Computed values

Task: estimate the r2SCAN+rVV10 result for a film of KF(100) [Fm3̄m] on In₂Si₂O₇(110) [C2/m].
Answer: work of separation 0.712 J/m², shortest distance across 2.14 Å and interface dipole -2.78 eV

Q: What does r2SCAN+rVV10 give for Fm-3m TaN(100) on Amm2 BaTiO3(100) (remark: this method failed a lab check: work of separation)?
A: The work of separation is 2.24 J/m².

Q: What does r2SCAN+rVV10 give for Fm-3m Rh(100) on Pnma NiSi(011), fit 3?
A: The work of separation is 4.36 J/m², the shortest distance across is 2.28 Å and the contact potential is 0.447 eV.

Q: What does r2SCAN+rVV10 give for a film of RbHoO₂(0001) [R3̄m] on BN(0001) [P6₃/mmc]?
A: The work of separation is 0.190 J/m², the shortest distance across is 3.68 Å and the interface dipole is -0.0539 eV.

Q: What does r2SCAN+rVV10 with HSE06 band edges give for Zr₃GeO₈(001) [I4̄2m] on top of Sr₃SiO(010) [Pnma]?
A: The valence offset (film less substrate) is -3.54 eV and the conduction offset (film less substrate) is 1.49 eV.

Q: What does HSE06+SOC give for the junction between GaAs and AlₓGa₁₋ₓAs (x = 0.5625) on a (001) GaAs substrate?
A: The electron barrier from the first layer into the second is 0.324 eV, the hole barrier from the first layer into the second is 0.328 eV, the calculated first layer's gap is 1.30 eV and the calculated second layer's gap is 1.96 eV.

Q: What does r2SCAN+rVV10 give for a film of SrTiO₃(100) [Pm3̄m] on SrHfO₃(010) [Pnma]?
A: The work of separation is 3.05 J/m², the shortest distance across is 1.92 Å and the interface dipole is 2.21 eV.

Task: estimate the r2SCAN+rVV10 result for a film of MoTe₂(001) [P2₁/m] on CaGa₂As₂(112̄0) [R3̄m].
Answer: shortest distance across 3.12 Å and interface dipole 0.824 eV

Task: estimate the r2SCAN+rVV10 with HSE06 band edges result for MgTi₂O₅(001) [Cmcm] on top of KNdS₂(0001) [R3̄m] (remark: 4f levels left out).
Answer: valence offset (film less substrate) -3.50 eV and conduction offset (film less substrate) -2.12 eV

Q: What does r2SCAN+rVV10 give for a film of TiGa₃(112) [I4/mmm] on MoO₂(100) [P4₂/mnm]?
A: The work of separation is 1.90 J/m², the shortest distance across is 1.83 Å and the contact potential is -2.11 eV.

Task: estimate the r2SCAN+rVV10 with HSE06 band edges result for P63/mmc Zn(0001) on P63/mmc BN(0001) (remark: this method failed a lab check: a barrier's change between two metals on one substrate).
Answer: electron barrier 2.55 eV and hole barrier 2.97 eV

Task: estimate the r2SCAN+rVV10 result for a film of RbTbSe₂(0001) [R3̄m] on CaZn₂As₂(0001) [P3̄m1].
Answer: work of separation 0.268 J/m², shortest distance across 3.66 Å and interface dipole -1.89 eV